1. ZrTi2N3 (space group Immm), (001) surface, 4.6 Å film: PBEsol E_vac − E_F 3.55 eV
2. matlockite-type BaFI(100) slab (space group #129), 9.2 Å film: PBEsol mean nearest-neighbor separation 2.875 Å, slab thickness between the outermost nuclei 7.294 Å, shortest interatomic distance d_min 2.543 Å
3. trigonal Cd2ZnCl6 (space group #164), Ga_Cd, 12.5% Ga: PBE+D3(BJ) (remark: doubtful: the moment doesn't fit the electron count, so bands are partly filled on this k-mesh) total magnetization of the cell 0.778 μ_B, highest spin moment of any atom 0.318 μ_B
4. CaPd2Ge2 (space group I4/mmm), (100) surface, 6.5 Å film: r2SCAN E_vac − E_F 3.97 eV